Crystal  Space group  Case  Theory  Remark  Result
Mg2O6TaW  #146  -  r²SCAN+U  -  spacing between the uppermost valence band and the next one of like spin 0.00 eV
Na2SrUF8  I-4m2  -  r²SCAN+U  -  calculated electronic band gap 1.93 eV
Cu2Pd5Ti  #55  -  r2SCAN meta-GGA  -  partial DOS of Ti 3d states at E_F per eV and Ti atom 0.67; partial DOS of Pd 4d states at E_F per eV and Pd atom 0.21; partial DOS of Cu 3d states at E_F per eV and Cu atom 0.087
LaAcNi2Sb2  P-3m1  -  r2SCAN meta-GGA  -  total DOS at the Fermi energy calculated with SOC 0.33 per eV per atom
AlCrNb  #38  -  r2SCAN meta-GGA  -  ρλ along the worst axis 59.5 ×10⁻¹⁶ Ω m²
Cl6CsPbTb  #149  -  r²SCAN+rVV10 shifted to the HSE06 gap  -  refractive index extrapolated to infinite wavelength 1.72; high-frequency dielectric constant 2.96; refractive index at 589 nm 1.76; birefringence Δn at long wavelengths 0.034; birefringence Δn at 589 nm 0.040; reciprocal dispersive power 29
Mo10O30Tl3  #12  -  r²SCAN+U  -  d ln μ/d ln V of the magnetic moment μ 0.03; bulk modulus −V(∂P/∂V) 34.7 GPa
dipotassium tetrachlorozincate (K2ZnCl4)  #33  -  r²SCAN+rVV10 shifted to the HSE06 gap  -  refractive index extrapolated to infinite wavelength 1.63; high-frequency dielectric constant 2.65; refractive index at 589 nm 1.65; birefringence Δn at long wavelengths 0.023; birefringence Δn at 589 nm 0.024; reciprocal dispersive power 48
N2NpPaSe  #107  -  r2SCAN meta-GGA  -  μ_Pa 0.17 μ_B; μ_Np 3.16 μ_B; μ_N -0.06 μ_B
Ba2Mg16Zn  #160  -  r2SCAN meta-GGA  metallic, and in good metals electrons carry most of the heat  B/G 1.50; speed of longitudinal sound waves 5.04 km s⁻¹; shear sound velocity 3.00 km s⁻¹; average speed of sound 3.32 km s⁻¹; Debye temperature (Θ_D) 333 K; lower limit of lattice thermal conductivity 0.70 W/(m·K)
Ag2BiSbTe4  P2/m  -  r²SCAN+rVV10  -  ⟨q_Bader⟩(Ag) 0.22 e; ⟨q_Bader⟩(Bi) 0.76 e; ⟨q_Bader⟩(Sb) 0.59 e; ⟨q_Bader⟩(Te) -0.45 e
SnIrO4  Cmmm  -  r2SCAN meta-GGA  -  ħω_p 0.98 eV; root-mean-square Fermi velocity 1.88 ×10⁵ m/s; resistivity–mean free path product (ρλ) 104 ×10⁻¹⁶ Ω m²; smallest intraband plasma frequency 0.60 eV; maximum plasma frequency 1.46 eV; resistivity–mean free path product along the best axis 50.9 ×10⁻¹⁶ Ω m²
C13H12MnN8  #2  -  r²SCAN+rVV10  -  highest spin moment in any atom-centred sphere 4.09 μ_B
AuIrSr6  #12  193Ir Mössbauer spectroscopy  r²SCAN+rVV10  -  δ(Ir) relative to metallic Ir 2.86 mm/s
double perovskite Cs2F6InK  -  -  r2SCAN meta-GGA  -  V_zz at the Cs nucleus 0.00 ×10²¹ V/m²; V_zz at the K nucleus 0.00 ×10²¹ V/m²; V_zz at the In nucleus 0.00 ×10²¹ V/m²; V_zz at the F nucleus 6.49 ×10²¹ V/m²; asymmetry parameter of the electric field gradient at F 0.00
Hf2CuBi  P21/m  -  r2SCAN meta-GGA  -  cell volume per atom 20.7 Å³ per atom
AuNbZn2  #123  -  r2SCAN meta-GGA  -  real part of the dielectric constant at a wavelength of 633 nm -4.1; absorptive part ε_2 of the complex permittivity for 633 nm light 17
GaNiSrZn  #160  -  r2SCAN meta-GGA  -  C_abs/V of a small sphere in water (400–700 nm) 32 μm²/μm³; C_abs/V of a small sphere in water (700–1350 nm) 6.5 μm²/μm³
Cr3O8Sr2  #2  -  r²SCAN+U  -  μ_0M_s 0.42 T
C6H4Cl2N2NiO  #13  -  r²SCAN+rVV10  -  nearest-neighbour C–H distance 1.08 Å; nearest-neighbour C–N distance 1.32 Å; nearest-neighbour O–N distance 1.36 Å; nearest-neighbour Ni–N distance 2.08 Å; nearest-neighbour Ni–Cl distance 2.38 Å
GaIr  #198  -  r2SCAN meta-GGA  -  ħω_p 1.95 eV; root-mean-square Fermi velocity 2.73 ×10⁵ m/s; resistivity–mean free path product (ρλ) 38.4 ×10⁻¹⁶ Ω m²
Co4Ni3  #71  -  r2SCAN meta-GGA  -  450 nm reflectance 65 %; 550 nm reflectance 61 %; 633 nm reflectance 63 %; 650 nm reflectance 65 %
CuSe3ThTl  #63  -  r²SCAN+rVV10  -  electron DOS effective mass 1.7 m0; N_c at room temperature 5.5e+19 per cm³; energy separation to the next conduction band 0.00 eV; hole effective mass 1.5 m0; hole DOS effective mass 1.7 m0; effective valence band density of states (300 K) 5.6e+19 per cm³
rhombohedral chromic bromide  -  -  r²SCAN+U+rVV10  -  V_zz at the Cr nucleus 0.196 ×10²¹ V/m²; asymmetry parameter of the electric field gradient at Cr 0.00; size of the Cr NMR quadrupolar coupling C_Q 0.710 MHz; frequency of the uppermost Cr NQR line 0.355 MHz; V_zz at the Br nucleus -28.4 ×10²¹ V/m²; asymmetry parameter of the electric field gradient at Br 0.27
Mg2ZrCu9  R-3m  -  r2SCAN meta-GGA  -  DOS at E_F 0.53 per eV per atom
Ca2CdSb2  #36  -  r²SCAN+rVV10  -  energy above hull (E_hull) 0.0 meV per atom; cohesive energy 3.23 eV atom⁻¹; ρ_calc 4.95 g/cm3; spin-orbit-corrected formation energy per atom -0.959 eV atom⁻¹
Ag3BiCl7  Cm  -  r²SCAN+rVV10  -  cell volume per atom 25.8 Å³ per atom
C15 MgZn2  -  -  r2SCAN meta-GGA  -  ħω_p 6.31 eV; root-mean-square Fermi velocity 11.6 ×10⁵ m/s; resistivity–mean free path product (ρλ) 15.2 ×10⁻¹⁶ Ω m²
Al2RhRu  #225  -  r2SCAN meta-GGA  -  nearest-neighbour Rh–Al distance 2.58 Å; nearest-neighbour Ru–Al distance 2.58 Å
MnRbTe3U  #11  -  r²SCAN+rVV10  -  nearest-neighbour Mn–Te distance 2.68 Å; nearest-neighbour U–Te distance 3.13 Å; nearest-neighbour Rb–Te distance 3.64 Å
EuO3Se  #62  -  HSE06 hybrid DFT  -  calculated minimum direct energy gap 1.79 eV
Ag2As2Cs3K  #6  -  r²SCAN+rVV10  -  formation energy from the elements -0.48 eV atom⁻¹